First-principles data

We ran r2SCAN on Li2(BH4)(NH2) (R-3) and found that its average QTAIM charge of Li is 0.89 e, its average QTAIM charge of B is 1.78 e, its average QTAIM charge of N is -1.53 e and its average QTAIM charge of H is -0.34 e. When orthorhombic CsTiVF6 (Imma, No. 74) is calculated with r2SCAN+U, the average QTAIM charge of Cs is 0.95 e, the average QTAIM charge of Ti is 2.19 e, the average QTAIM charge of V is 1.65 e and the average QTAIM charge of F is -0.80 e. We ran r2SCAN+rVV10 on monoclinic Ba2AgGaN (P21/m, No. 11) and found that its average QTAIM charge of Ba is 1.24 e, its average QTAIM charge of Ag is -0.96 e, its average QTAIM charge of Ga is 0.18 e and its average QTAIM charge of N is -1.71 e. When orthorhombic CrNiP (Pnma, No. 62) is calculated with r2SCAN, the average QTAIM charge of Cr is 1.00 e, the average QTAIM charge of Ni is -0.04 e and the average QTAIM charge of P is -0.96 e. We ran r2SCAN on CaScCu2Si2 (P-3m1) and found that its average QTAIM charge of Ca is 1.41 e, its average QTAIM charge of Sc is 1.55 e, its average QTAIM charge of Cu is -0.56 e and its average QTAIM charge of Si is -0.92 e. When orthorhombic Ba2VS3F2 (Pnma, No. 62) is calculated with r2SCAN, the average QTAIM charge of Ba is 1.63 e, the average QTAIM charge of V is 1.59 e, the average QTAIM charge of S is -1.04 e and the average QTAIM charge of F is -0.86 e. We ran r2SCAN on NiPt2Ge3 (C2/m) and found that its average QTAIM charge of Ni is -0.06 e, its average QTAIM charge of Pt is -0.73 e and its average QTAIM charge of Ge is 0.51 e. We ran r2SCAN+U+rVV10 on triclinic CaCr2F12 (P-1, No. 2) and found that its average QTAIM charge of Ca is 1.72 e, its average QTAIM charge of Cr is 2.49 e and its average QTAIM charge of F is -0.56 e. When monoclinic Pd2InGe (P21/m, No. 11) is calculated with r2SCAN, the average QTAIM charge of Pd is -0.52 e, the average QTAIM charge of In is 0.64 e and the average QTAIM charge of Ge is 0.40 e. When monoclinic Na3Fe2(PO4)3 (C2/c, No. 15) is calculated with r2SCAN+U, the average QTAIM charge of Na is 0.90 e, the average QTAIM charge of Fe is 2.07 e, the average QTAIM charge of P is 3.89 e and the average QTAIM charge of O is -1.54 e. We ran r2SCAN+rVV10 on orthorhombic CsRb4I5 (Immm, No. 71) and found that its average QTAIM charge of Cs is 0.80 e, its average QTAIM charge of Rb is 0.83 e and its average QTAIM charge of I is -0.82 e. We ran r2SCAN+U+rVV10 on tetragonal SrFeCl4 (I4122, No. 98) and found that its average QTAIM charge of Sr is 1.66 e, its average QTAIM charge of Fe is 1.34 e and its average QTAIM charge of Cl is -0.75 e. We ran r2SCAN on Hf3TiO8 (P-1) and found that its average QTAIM charge of Hf is 2.73 e, its average QTAIM charge of Ti is 2.35 e and its average QTAIM charge of O is -1.32 e. When tetragonal Sr2Rh6P5 (I4/mmm, No. 139) is calculated with r2SCAN, the average QTAIM charge of Sr is 1.44 e, the average QTAIM charge of Rh is -0.17 e and the average QTAIM charge of P is -0.38 e. We ran r2SCAN+U on monoclinic KVHSe2O7 (P21/m, No. 11) and found that its average QTAIM charge of K is 0.89 e, its average QTAIM charge of V is 2.16 e, its average QTAIM charge of H is 0.65 e, its average QTAIM charge of Se is 2.09 e and its average QTAIM charge of O is -1.13 e. When triclinic C14H6N2O4 (P-1, No. 2) is calculated with r2SCAN+rVV10, the average QTAIM charge of C is 0.42 e, the average QTAIM charge of H is 0.26 e, the average QTAIM charge of O is -1.21 e and the average QTAIM charge of N is -1.34 e. When tetragonal Cs4Pb3F10 (I4/mmm, No. 139) is calculated with r2SCAN, the average QTAIM charge of Cs is 0.91 e, the average QTAIM charge of Pb is 1.57 e and the average QTAIM charge of F is -0.84 e. When orthorhombic Sc3InO (Cmcm, No. 63) is calculated with r2SCAN, the average QTAIM charge of Sc is 1.22 e, the average QTAIM charge of In is -2.08 e and the average QTAIM charge of O is -1.58 e. We ran r2SCAN+rVV10 on CsTl2AcBr6 (R3) and found that its average QTAIM charge of Cs is 0.86 e, its average QTAIM charge of Tl is 0.69 e, its average QTAIM charge of Ac is 2.17 e and its average QTAIM charge of Br is -0.73 e. We ran r2SCAN on Sc5TiIn6 (Immm) and found that its average QTAIM charge of Sc is 1.27 e, its average QTAIM charge of Ti is 0.77 e and its average QTAIM charge of In is -1.19 e. We ran r2SCAN+rVV10 on trigonal CsRbNbCl6 (P-31c, No. 163) and found that its average QTAIM charge of Cs is 0.89 e, its average QTAIM charge of Rb is 0.89 e, its average QTAIM charge of Nb is 2.22 e and its average QTAIM charge of Cl is -0.67 e. We ran r2SCAN on tetragonal Ba2IrO4 (I41/acd, No. 142) and found that its average QTAIM charge of Ba is 1.55 e, its average QTAIM charge of Ir is 1.71 e and its average QTAIM charge of O is -1.20 e. When γ-Ca2SiO4 (Pnma) is calculated with r2SCAN, the average QTAIM charge of Ca is 1.61 e, the average QTAIM charge of Si is 3.29 e and the average QTAIM charge of O is -1.63 e. When tetragonal PmSmO2Cl2 (P4mm, No. 99) is calculated with r2SCAN, the average QTAIM charge of Pm is 2.17 e, the average QTAIM charge of Sm is 2.17 e, the average QTAIM charge of O is -1.38 e and the average QTAIM charge of Cl is -0.80 e. We ran r2SCAN on cubic Ra2LuTaO6 (Fm-3m, No. 225) and found that its average QTAIM charge of Ra is 1.61 e, its average QTAIM charge of Lu is 2.19 e, its average QTAIM charge of Ta is 2.98 e and its average QTAIM charge of O is -1.40 e. When mullite-type Al5O6(BO3) is calculated with r2SCAN, the average QTAIM charge of Al is 2.59 e, the average QTAIM charge of B is 2.43 e and the average QTAIM charge of O is -1.71 e. We ran r2SCAN+U on triclinic Ni2CoMn3(PO4)6 (P1, No. 1) and found that its average QTAIM charge of Ni is 1.46 e, its average QTAIM charge of Co is 1.90 e, its average QTAIM charge of Mn is 2.09 e, its average QTAIM charge of P is 3.90 e and its average QTAIM charge of O is -1.44 e. We ran r2SCAN+rVV10 on monoclinic KLaSiS4 (P21/m, No. 11) and found that its average QTAIM charge of K is 0.85 e, its average QTAIM charge of La is 1.95 e, its average QTAIM charge of Si is 2.71 e and its average QTAIM charge of S is -1.38 e. We ran r2SCAN on monoclinic Ca2CuAg (P21/m, No. 11) and found that its average QTAIM charge of Ca is 1.33 e, its average QTAIM charge of Cu is -1.22 e and its average QTAIM charge of Ag is -1.43 e. We ran r2SCAN on tetragonal Ba2Zr2O5 (P4/mmm, No. 123) and found that its average QTAIM charge of Ba is 1.42 e, its average QTAIM charge of Zr is 2.10 e and its average QTAIM charge of O is -1.41 e. When rhombohedral MnMoF6 (R-3, No. 148) is calculated with r2SCAN+U, the average QTAIM charge of Mn is 1.70 e, the average QTAIM charge of Mo is 2.66 e and the average QTAIM charge of F is -0.73 e. We ran r2SCAN on tetragonal gadolinium thiophosphate (I41/acd, No. 142) and found that its average QTAIM charge of Gd is 1.99 e, its average QTAIM charge of P is 1.66 e and its average QTAIM charge of S is -0.91 e.